Simulation summary

At the GGA-PBE level, LiBC (space group P63/mmc) (+1% uniaxial strain along [1-100]) shows a strain energy per atom of 1.387 meV/atom and a σ (uniaxial, tension positive) of 6.100 GPa.

According to GGA-PBE, cubic AlAs (+2.25% [111] uniaxial strain, lateral dimensions fixed) has a strain energy per atom of 4.914 meV/atom and a σ (uniaxial, tension positive) of 2.934 GPa.

At the GGA-PBE level, α-AlH3 (-1% (10-10) biaxial strain) shows a strain energy per atom of 0.505 meV/atom and an average in-plane stress (tensile positive) of -0.935 GPa.

At the MS2 level, antifluorite Li2Se (+1% (111) biaxial strain) shows a strain energy per atom of 0.864 meV/atom and an average in-plane stress (tensile positive) of 0.841 GPa.

According to rigid-ion Morse (force field), alpha-LiAlO2 (+1.6% biaxial strain in (11-20), no Poisson relaxation) has a strain energy per atom of 5.166 meV/atom and an average in-plane stress (tensile positive) of 6.227 GPa.

At the SevenNet-0 (machine-learned potential) level, InBN2 (space group P-4m2, no. 115) (+0.5% (110) biaxial strain) shows a strain energy per atom of 0.376 meV/atom and an average in-plane stress (tensile positive) of 1.173 GPa.

At the GFN1-xTB (tight binding) level, cubic InP (space group F-43m, no. 216) (-1.2% [111] uniaxial strain) shows a strain energy per atom of 0.990 meV/atom and a σ (uniaxial, tension positive) of -1.016 GPa.

At the EAM (force field) level, 3C-Ag (-0.75% (001) biaxial strain) shows a strain energy per atom of 0.492 meV/atom and an average in-plane stress (tensile positive) of -0.629 GPa.

At the PET-OMAD-S+D3(BJ) (machine-learned potential) level, half-Heusler ScNiSb (+2.25% biaxial strain in (001), no Poisson relaxation) shows a strain energy per atom of 14.71 meV/atom and an average in-plane stress (tensile positive) of 5.649 GPa.

At the rigid-ion Morse (force field) level, rhombohedral BaTiO3 (space group R3m) (+3% uniaxial strain along [0001]) (remark: doubtful) shows a strain energy per atom of 10.70 meV/atom and a σ (uniaxial, tension positive) of 8.836 GPa.

According to Stillinger-Weber (force field), 2H-ZnS (+1.6% biaxial strain in (0001), no Poisson relaxation) has a strain energy per atom of 4.894 meV/atom and an average in-plane stress (tensile positive) of 2.392 GPa.

At the GFN1-xTB (tight binding) level, Ti (space group P6/mmm) (-1% uniaxial strain along [1-100]) shows a strain energy per atom of 0.721 meV/atom and a σ (uniaxial, tension positive) of -1.713 GPa.